Computed values

otherwise uncovered (110) surface of AlAs, reaction Al(CH3)2* → AlCH3* + CH3* (decomposition of an adsorbed fragment; the group's CH3 moves to a surface Al atom that is bonded to its site, and its Al atom bonds to a surface As atom that is two bonds from its site) at two bonded surface atoms (Al-CH3 and As-Al(CH3)2), surface supercell of 1.36 nm²
functional: ωB97M-V//r²SCAN+rVV10
remark: not checked against measurements; the surface rearranged as it relaxed
energy change of the reaction: 0.12 eV
reaction energy to the product at the most stable site found: 0.01 eV

the reaction CH3CH2OH* → CH3CH2O* + H* on Rh(111) precovered with 1.9 (EtCp) per nm², 1.57 nm² cell
functional: RPBE//rev-vdW-DF2
remark: not checked against measurements
ΔEr (each adsorbed species calculated separately): -0.07 eV

the reaction CF* → C* + F* on Ru(0001) precovered with 3.9 O per nm², 1.02 nm² cell
functional: optB88-vdW//rev-vdW-DF2
remark: not checked against measurements
ΔEr (each adsorbed species calculated separately): -0.15 eV

Si-rich hydrogenated amorphous silicon nitride (a-SiN:H, 13 at.% H, Si₅₂N₅₆H₁₆ supercell), reaction Si-H + NH3 → Si-NH2 + H2 of one molecule with one Si-H bond, at one 1.49 Å bond picked for a low product, with the attacked Si bonded to 1 H, 2 N and 1 Si, and the leaving H to 1 Si
functional: rev-vdW-DF2 on r²SCAN+rVV10 geometries
remark: the same calculation in r2SCAN+rVV10 missed its lab check on reaction energies; the glass is a bond-switching model
net reaction energy (zero at infinitely separated molecule and glass, byproduct evolved as free gas, exothermic negative): -0.81 eV

fluorinated β-Ga2O3(010), with 11.6 F per nm², ligand transfer F* + SiF3Cl → Cl* + SiF4, which hands Cl to a top Ga atom (originally bonded to 3 F and 2 O), 1.37 nm² cell
functional: ωB97M-V//r²SCAN+rVV10
remark: not checked against measurements; the ligand ends on another atom; the surface is metastable, as it has a lower form
E(separated products) − E(most strongly bound state found): 0.67 eV

reaction cyclo[CH2CH2CH2CHCH2CH2CHCH]* → cod* + H* on Al/Cu-terminated θ-CuAl2(101), cod: 1,5-cyclooctadiene
functional: r²SCAN+rVV10//rev-vdW-DF2
remark: not checked against measurements
ΔEr (each adsorbed species calculated separately): 0.69 eV

reaction CO* → C* + O* on Ni-terminated δ-Ni2Si(100) (axes b < a < c) precovered with 5.7 CO per nm², A = 1.05 nm²
functional: r²SCAN+rVV10//rev-vdW-DF2
remark: not checked against measurements
ΔEr (each adsorbed species calculated separately): 1.29 eV

AlHF₂(ads) → AlF₂(ads) + H(ads) on Al-terminated Ni₂Al₃(10-11)
functional: optB88-vdW//rev-vdW-DF2
remark: this method puts whole depositions too far uphill
ΔEr (each adsorbed species calculated separately): 0.33 eV

the reaction Si3H8* → SiH3SiH2* + SiH3* on Si-terminated tetragonal MoSi2(112) precovered with 3.6 (Cp) per nm², 1.65 nm² cell
functional: optB88-vdW//rev-vdW-DF2
remark: not checked against measurements; the layer rearranges into a higher form than its reference, and a lower one may exist; the search may have missed a lower arrangement of the layer
ΔEr (each adsorbed species calculated separately): 0.25 eV

glassy TeO₂, reaction Te-O + NH3 → Te-NH2 + H-O of one molecule with one Te-O bond, site selected for a low-lying product state, Te–O distance 2.12 Å, first shell of 4 O for the attacked Te and 2 Te for the leaving O, Te–O–Te = 141°
functional: r²SCAN on r²SCAN+rVV10 geometries
remark: the same calculation in r2SCAN+rVV10 missed its lab check on reaction energies; a learned potential made the glass; other bonds change too
reaction energy relative to the gas-phase molecule and the pristine glass (negative = exothermic): 0.23 eV

clean In₀.₅Ga₀.₅As(110) surface, etch step COF2(g) → COF (on 1 As) + F (on 1 In) (COF2 breaking its C-F bond), in-plane cell area of 1.46 nm²
functional: RPBE//r²SCAN+rVV10
remark: not checked against measurements; the alloy is an ordered stand-in
ΔE (separated reactants → product): -0.26 eV

otherwise clean Ge(001)-(2×1) surface, reaction F* + H* → HF(g) (recombinative desorption) at facing atoms of two dimer rows (Ge-F and Sn-H), surface supercell of 2.56 nm²
functional: rev-vdW-DF2//r²SCAN+rVV10
remark: not checked against measurements
E_rxn to fully separated products: 0.62 eV
pre-desorption reaction energy (to adsorbed products): 0.39 eV
product desorption energy: 0.24 eV

H transfer to the surface (SiH₂Cl₂* → SiHCl₂* + H*) on the Si-terminated NbSi₂(10-12) slab with a preadsorbed Br layer of 6.5 atoms nm⁻², A = 1.53 nm²
functional: r²SCAN+rVV10//rev-vdW-DF2
remark: not checked against measurements; the surface itself rearranges; an adsorbed state may be short-lived
ΔEr (each adsorbed species calculated separately): 0.42 eV

glassy CaMgSi₂O₆, reaction Mg-O + HF → Mg-F + H-O of one molecule with one Mg-O bond, at one 1.9 Å bond in a linkage with Mg–O–Si angle 141°, chosen for a low saddle-point energy, nearest neighbours 4 O for the attacked Mg and 1 Si plus 1 Mg for the leaving O
functional: rev-vdW-DF2 on r²SCAN+rVV10 geometries
remark: the same calculation in r2SCAN+rVV10 missed its lab check on reaction energies; a learned potential made the glass; other bonds change too; the search is unsure in glasses with a metal; the molecule falls apart with no barrier; the attacked bond doesn't fully break
reaction energy relative to the gas-phase molecule and the pristine glass (negative = exothermic): -1.01 eV

elementary step *Hf(NH₃)I₄ → *Hf(NH₂)(HI)I₃ on the Hf/N-terminated (100) surface of HfN
functional: r²SCAN+rVV10//rev-vdW-DF2
remark: this method puts whole depositions too far uphill
ΔEr (each adsorbed species calculated separately): 1.45 eV

reaction Ti(CH3CH(CH3)O)* → Ti(CH3CH(CH2)O)* + H* on Si/Ti-terminated C54-TiSi2(131) (axes a < b < c)
functional: r²SCAN+rVV10//rev-vdW-DF2
remark: this method puts whole depositions too far uphill
ΔEr (each adsorbed species calculated separately): 0.29 eV

surface step CpIr(cod)* → CpIr(cyclo[CCH₂CH₂CHCHCH₂CH₂CH])* + H* on the Ir(100) surface, cod: 1,5-cyclooctadiene
functional: optB88-vdW//rev-vdW-DF2
remark: this method puts whole depositions too far uphill; an adsorbate's ring lies on the surface, and has nearly left its metal
ΔEr (each adsorbed species calculated separately): -3.19 eV

surface reaction of adsorbed ZrCl₂ with adsorbed H, giving adsorbed ZrCl and HCl, on the Al-terminated (110) face of D0₂₃-type ZrAl₃
functional: rev-vdW-DF2
remark: this method puts whole depositions too far uphill
ΔEr (each adsorbed species calculated separately): 1.94 eV

surface reaction CH₂NH_ads → CHNH_ads + H_ads on RuAl(110), Al/Ru termination
functional: rev-vdW-DF2
remark: not checked against measurements
ΔEr (each adsorbed species calculated separately): -0.53 eV

glassy HfSiO₄, reaction Hf-O + CH3OH → Hf-OCH3 + H-O of one molecule with one Hf-O bond, one representative bond, d(Hf–O) = 2.02 Å, forming ∠Hf–O–Hf = 113° and 147°, attacked Hf bound to 6 O, leaving O to 3 Hf
functional: PBE0-D3(BJ) on r²SCAN+rVV10 geometries
remark: the same calculation in r2SCAN+rVV10 missed its lab check on reaction energies; a learned potential made the glass; other bonds change too; the search is unsure in glasses with a metal; the attacked bond doesn't fully break
reaction energy relative to the gas-phase molecule and the pristine glass (negative = exothermic): 0.52 eV

α-Al₂O₃ (1-102) surface without adsorbates, etch step *OH + *OH → *O + H2O(g) (H2O forming from OH and a neighbouring OH; once the site has reacted with 2 HF), in-plane cell area of 1.22 nm²
functional: HSE06-D3(BJ)//r²SCAN+rVV10
remark: not checked against measurements; the initial surface may have a lower form; the product is barely a minimum
reaction energy to the pre-desorption adsorbed state: 1.60 eV

glassy In₂O₃, reaction In-O + HBr → In-Br + H-O of one molecule with one In-O bond, single site chosen for a low-energy TS and product: bond length 2.07 Å, In under attack bound to 5 O, departing O bound to 3 In with angles of 93° and 115° to that bond
functional: rev-vdW-DF2 on r²SCAN+rVV10 geometries
remark: the same calculation in r2SCAN+rVV10 missed its lab check on reaction energies; a learned potential made the glass; other bonds change too; the search is unsure in glasses with a metal; the molecule splits at another bond first; the attacked bond doesn't fully break
reaction energy relative to the gas-phase molecule and the pristine glass (negative = exothermic): 0.12 eV

decomposition of SiH₃CH₃* to CH₃* + SiH₃* on CH₂CHCH₂-covered Ni/Si-terminated NiSi(111) at 1.7 CH₂CHCH₂/nm², A = 1.16 nm²
functional: rev-vdW-DF2
remark: not checked against measurements
ΔEr (each adsorbed species calculated separately): -1.18 eV

C5H5* → cyclo[CCHCHCHCH]* + H* on Si/Ti-terminated Ti₅Si₃(0001)
functional: r²SCAN+rVV10//rev-vdW-DF2
remark: not checked against measurements; run without spin, with rev-vdW-DF2's change with spin added; the program warned about an electronic state
ΔEr (each adsorbed species calculated separately): -1.01 eV